Calculated properties

| compound | symmetry | system | method | remark | result |
|---|---|---|---|---|---|
| Ru | P63/mmc | cleavage through a sheet of Be on Ru sites in the (0001) plane, 3.95 Be per nm² or 1 per 4 primitive cells of the plane, neutral cell, cut between atomic planes 2.13 Å apart, with Be on the relaxed surface after cleaving | DFT-r2SCAN | - | Bader charge on Be 1.30 e; closest Be-Ru contact 2.486 Å; vertical position of Be with respect to the outermost host atom (positive outward) -0.11 Å |
| InAs (indium arsenide) | F-43m | Be_In at the (111) intrinsic stacking fault, in the q = -1 charge state | r2SCAN (VASP) | - | Q_Bader(Be), site nearest the fault plane 1.5 e; minimum Be–As separation for the site nearest the fault plane 2.340 Å; off-site shift Δr(Be) at the site closest to the fault 0.01 Å; net atomic charge of Be from Bader analysis, far from the fault 1.5 e; d_min(Be–As) far from the fault 2.340 Å; off-center displacement of Be far from the fault 0.01 Å |
| wurtzite BeO | P6_3mc | O vacancy, charge -2, atom: Be with 3 O at 1.72 to 2.24 Å and 3 Be at 2.03 to 2.23 Å, 1.2 Å from the defect | DFT-r2SCAN | leaves out electrons in basins with no nucleus | net Bader charge on Be in the ground state 1.59 e; Δq_Bader(Be) relative to the pristine bulk -0.13 e |
| Mo | Im-3m | Be substituting for Mo at the unstable stacking fault for 1/2[11-1] slip on (112) | DFT-r2SCAN | - | Q_Bader(Be), site nearest the fault plane 0.82 e; shortest interatomic distance from Be at the site adjacent to the fault plane (closest site) 2.527 Å; net atomic charge of Be from Bader analysis, far from the fault 0.70 e; Be nearest-neighbour distance far from the fault plane 2.72 Å; relaxation volume far from the fault -4.8 Å^3 |
| interstitial Be in amorphous Si3N4 | - | charge +2 e, most stable site in each amorphous cell, cell-averaged | DFT-r2SCAN | a learned potential made the glass; the guest binds to a flaw of the glass in some cells | Bader charge on the Be atom 1.73 e; M_tot 0 Bohr magnetons |
| GaN (gallium nitride) | P6_3mc | Be substituting for Ga at an extrinsic stacking fault (ESF) on (0001), in the q = -1 charge state | DFT-r2SCAN | - | Q_Bader(Be), site nearest the fault plane 1.73 e; shortest interatomic distance from Be at the site adjacent to the fault plane (closest site) 1.826 Å; net atomic charge of Be from Bader analysis, far from the fault 1.74 e; Be nearest-neighbour distance far from the fault plane 1.829 Å |
| an extra Be atom in amorphous Al2O3 | - | charge +2, mean over cells | DFT-r2SCAN | a learned potential made the glass | Bader charge of Be at the highest-energy point of the migration path 1.76 e; total magnetic moment at the transition state of migration 0 Bohr magnetons; nearest-neighbor distance of Be at the transition state of migration 1.56 Å; strain energy of the amorphous host at the migration saddle point 5.07 eV |
| an extra Be atom in hydrogenated amorphous silicon carbonitride (SiCN:H) with 39% H | - | charge 0, mean over cells' lowest sites | DFT-r2SCAN | the glass is a bond-switching model | Bader charge on the Be atom 1.70 e; M_tot 0 Bohr magnetons |